Simulation summary

We ran PBEsol on ScW$_{2}$B$_{4}$ (space group Immm) and found that its K$_{0}$ is 297 GPa. When Ca3La2C10 (space group Immm) is calculated with r²SCAN, the K$_{0}$ is 74 GPa. When ZrN (space group R-3m) is calculated with r²SCAN+rVV10, the K$_{0}$ is 263 GPa. Measurements on ZrN (Fm-3m) find a bulk modulus of 248 GPa. We ran r²SCAN+U on K$_{5}$Cu$_{3}$O$_{4}$ (space group Cmcm) and found that its K$_{0}$ is 31 GPa. We ran r²SCAN on NaCl-type ScSe and found that its K$_{0}$ is 89 GPa. We ran r²SCAN on Ag$_{3}$Hg$_{2}$In (space group P2/c) and found that its K$_{0}$ is 73 GPa. We ran r²SCAN+rVV10 on Ba3BiN (space group R-3m) and found that its K$_{0}$ is 32 GPa. When Sr2AuSb (space group Fm-3m) is calculated with r²SCAN, the K$_{0}$ is 41 GPa. When CaRhAl$_{4}$As$_{2}$ (space group R-3m) is calculated with r²SCAN, the K$_{0}$ is 80 GPa. When Cu2Si2As3P (space group C2, #5) is calculated with r²SCAN, the K$_{0}$ is 85 GPa. We ran r²SCAN+rVV10 on Hg$_{3}$As$_{2}$Se$_{6}$ (space group I-43m) and found that its K$_{0}$ is 27 GPa. We ran r²SCAN on BaSiO$_{3}$ (space group P-1) and found that its K$_{0}$ is 66 GPa.